Calculated properties

Compound	Symmetry	System	Functional	Result
rhombohedral ordered AlAs0.5P0.5	No. 160	-	PET-OMat-S (machine-learned potential)	shear modulus (VRH average) 42.48 GPa; E_Hill 107.0 GPa; C11 138.1 GPa; C12 46.22 GPa; C13 37.01 GPa; C33 149.5 GPa
tetragonal PtCo2Ti	No. 123	-2.25% biaxial strain parallel to (001), zero out-of-plane strain	SevenNet-l3i5 (machine-learned potential)	lowest q = 0 optical phonon frequency ν_opt (minus sign if imaginary) 29.12 cm^-1